First-principles data

formula, symmetry, functional, remark, mixing enthalpy with respect to F-43m BP and F-43m AlP [meV per atom]
AlB3P4, P-43m, r2SCAN, -, 272.2
tetragonal AlBP2, No. 115, LAK, doubtful: the cell and its end members may not have kept one structure, 286.4